Formula	Space group	Case	Method	Remark	Result
BaPr2NiO5	Immm, orthorhombic	-	r²SCAN+U	4f levels left out	energy above the hull (EAH) 0.0 meV/atom; density 6.79 g cm⁻³; net non-4f magnetic moment 0.00 μB per formula unit
Zn3GaB6PO12	R3m, rhombohedral	electron transport	HSE06 + spin-orbit coupling	-	maximum PF/τ at 600 K with a Seebeck coefficient of at least 100 μV/K in magnitude 8.3 ×10¹⁰ W/(m K² s)
AgZn2BO4	I-42m, tetragonal	-	DFT-r2SCAN	-	no 2.092; nc 2.041
Al2GeS	I-42d, tetragonal	-	DFT-r2SCAN	-	average energy of the polar longitudinal-optic modes 47 meV
Y2SnTe4	C2/m, monoclinic	-	r²SCAN+rVV10	-	average vibrational frequency of the yttrium atoms 127 cm^-1; average vibrational frequency of the tin atoms 74 cm^-1; average vibrational frequency of the tellurium atoms 93 cm^-1
rhombohedral Zn3B7O13Cl boracite	-	-	DFT-r2SCAN	-	frequency of the strongest IR mode 996 cm^-1; infrared intensity IIR of the strongest IR-active phonon 2677 km/mol; combined IR intensity of all vibrational modes 20632 km/mol; maximum polar-mode LO frequency ωLO 1415 cm^-1
BaPtV2O8	C2/m	-	DFT-r2SCAN	has imaginary modes	frequency of the most unstable phonon mode -39 cm^-1; highest lattice vibrational frequency 988 cm^-1
Sr2AuSb	Fm-3m, cubic	holes in the valence band	r²SCAN + spin-orbit coupling	The undoped crystal's own electrons and holes change the coefficient by 10 μV/K or more up to 10¹⁸ per cm³ at 600 K and up to 10¹⁹ at 900 K, and the second set's often at heavier doping and lower temperature too. Those values hang on the gap, and on giving electrons and holes the same relaxation time. r2SCAN usually makes a gap too narrow. HSE06 gives these bands a gap of 0.70 eV	maximum PF/τ at 300 K 24 ×10¹⁰ W/(m K² s); maximum PF/τ at 600 K 72 ×10¹⁰ W/(m K² s); maximum PF/τ at 900 K 120 ×10¹⁰ W/(m K² s)
KGdS2	R-3m, rhombohedral	temperature: 600 K	r²SCAN+rVV10	-	phonon frequency below which 50% of the heat is carried 64 cm^-1; phonon frequency below which 90% of the heat is carried 123 cm^-1
Tl2CdSnTe4	I-42m, tetragonal	-	r²SCAN+rVV10	-	rms atomic displacement of thallium per Cartesian direction at 0 K 0.051 Å; rms atomic displacement of cadmium per Cartesian direction at 0 K 0.049 Å; rms atomic displacement of tin per Cartesian direction at 0 K 0.042 Å; rms atomic displacement of tellurium per Cartesian direction at 0 K 0.044 Å
TaAsO4	P-1, triclinic	-	DFT-r2SCAN	without LO-TO splitting	highest Γ-point phonon frequency 952 cm^-1
Ga2TeSe2	Cc, monoclinic	temperature: 300 K	r²SCAN+rVV10	-	ω at 50% κph accumulation (100 nm grains) 38 cm^-1; ω at 90% κph accumulation (100 nm grains) 89 cm^-1
MgCo2V2O8	C2/m, monoclinic	temperature: 600 K	r²SCAN+U	-	phonon frequency below which 50% of the heat is carried 78 cm^-1; phonon frequency below which 90% of the heat is carried 285 cm^-1
Ca4TiN4	P-1, triclinic	electron transport	HSE06 + spin-orbit coupling	-	maximum PF/τ at 300 K 3.0 ×10¹⁰ W/(m K² s); maximum PF/τ at 600 K 8.1 ×10¹⁰ W/(m K² s); maximum PF/τ at 900 K 14 ×10¹⁰ W/(m K² s)
Mg2TeO5	C2/c, monoclinic	-	DFT-r2SCAN	-	isochoric specific heat capacity (298 K) 0.558 J g⁻¹ K⁻¹
Ba2BiInSe5	Cmc21, orthorhombic	electron transport	r²SCAN + spin-orbit coupling	-	maximum PF/τ at 300 K 6.7 ×10¹⁰ W/(m K² s); maximum PF/τ at 600 K 15 ×10¹⁰ W/(m K² s); maximum PF/τ at 900 K 21 ×10¹⁰ W/(m K² s)